Computed values

- La<sub>2</sub>Pt<sub>2</sub>Au in P4/mbm, no. 127: r2SCAN meta-GGA density of states at the Fermi energy including spin-orbit interaction 0.64 per eV per atom